First-principles data

At the HISS level, Si_In point defect close to the interface of amorphous HfO2 on amorphous In2O3 (at a depth of 3.1 Å in amorphous In2O3 from interface 1) (remark: one site in one model; includes a wider rearrangement of the stack; the same calculation in HSE06 missed its lab check) shows a transition level above valence band of amorphous In2O3 (+3/+1) of 1.84 eV.